DFT results

ZnMg3Y (space group P21/m) | r2SCAN | width of the photon-energy range with hyperbolic dispersion 0.00 eV | average interband ε₂ between 800 and 2500 nm 42